1. B1 BaSe, (001) facet, 10.0 Å thick film: r2SCAN nearest-neighbor distance averaged over all atoms 3.276 angstrom, slab thickness d between the centres of the outermost atoms 6.590 angstrom, shortest interatomic contact 3.257 angstrom